Mg5Ta4O15 in P-3c1 by DFT (r2SCAN) → density 6.76 g/cm³, energy above competing phases 200 meV/atom, cohesive energy 6.37 eV/atom
CuGaSeS in Cc by DFT (r2SCAN) → density 5.04 g/cm³, energy above competing phases 5 meV/atom, cohesive energy 3.69 eV/atom
Ni3Pt7 in P4/mmm by DFT (r2SCAN) → density 18.22 g/cm³, energy above competing phases 21 meV/atom, cohesive energy 5.47 eV/atom, states at Fermi level 1.20 per eV per atom
Y2Zr2O7 in Fd-3m by DFT (r2SCAN) → density 5.43 g/cm³, energy above competing phases 54 meV/atom, cohesive energy 7.36 eV/atom
Ti3AuN in Pm-3m by DFT (r2SCAN) → density 8.44 g/cm³, energy above competing phases -71 meV/atom, cohesive energy 5.59 eV/atom, states at Fermi level 0.84 per eV per atom
Sr3AlO in Pm-3m by DFT (r2SCAN) → density 3.67 g/cm³, energy above competing phases 20 meV/atom, cohesive energy 3.64 eV/atom, states at Fermi level 0.38 per eV per atom
Sr7Ag8Sn(AsO4)8 in P1 by hybrid DFT (HSE06) → density 5.29 g/cm³, energy above competing phases 53 meV/atom
Ga2SiS in I-42d by DFT (r2SCAN) → density 3.85 g/cm³, energy above competing phases 51 meV/atom, cohesive energy 3.66 eV/atom